Computed values

rhombohedral Bi2Se2Te (R3m, rhombohedral), nanosheet, 1 layer
functional: HISS
remark: doubtful
electron affinity: 4.4 eV

cubic MnPdCu4 (F-43m, cubic), neutral Vac_Cu center, 24-atom cell, from the pure elements
functional: DFT (r2SCAN)
formation energy: 0.8 eV

tetragonal Sc4FeRh3 (I4/mmm, tetragonal), neutral Vac_Sc center, 32-atom cell, from the pure elements
functional: PET-OMat-S (machine-learned potential)
formation energy: 3.9 eV

orthorhombic Li4SnO4 (Cmcm, orthorhombic)
functional: rigid-ion Morse (force field)
elastic Debye temperature: 480.6 K